First-principles data

| formula | system | theory | remark | summed IR stretch intensity (after the step, E ⊥ surface) [km/mol] |
|---|---|---|---|---|
| otherwise H-passivated (110) surface of Si | cell's unreacted Si-H bonds (8, held in place) around the step PH3(g) → PH2* + H* (at two bonded surface atoms (bare Si and bare Si)), simulation cell of 1.3 nm² | PBEsol Born charges | not checked against measurements; the product may have lower forms; rough, from few k-points | 50 |